## amorphous SiO2 surface with an OH density of 4.1 nm⁻², reaction O-H* + MoCl5 → O-MoCl4* + HCl at a full inhibitor layer of tris(dimethylamino)(methyl)silane (bound by SiMe(NMe2)3 + H* → SiC5H15N2* + C2H7N; 1.4 per nm²), 1.45 nm² cell
HSE06-D3(BJ)//r2SCAN+rVV10 results
remark: not checked against measurements; from a constrained structure, not a true saddle; its electronic state is in doubt; one patch of a glass that a learned potential made; the adsorbed precursor is ionized, so this holds only at about one per cell; the slab has a lower form
activation barrier from the adsorbed state: 0.62 eV

## mono-H-terminated Si(111), one H per top-layer Si, etch step (*Si)GeI3 + HCl(g) → *SiH + GeI3Cl(g) (HCl breaking the last Ge-Si back bond), 1.15 nm² cell
RPBE//r2SCAN+rVV10 results
remark: r2SCAN+rVV10 missed its lab check on barriers; a lower path may exist
activation energy from the adsorbed state: 2.35 eV
saddle-point energy relative to the separated reactants: 2.40 eV
reverse activation energy from the adsorbed products: 2.90 eV
overall energy barrier, desorption included (largest energy rise from any state to any later state): 2.40 eV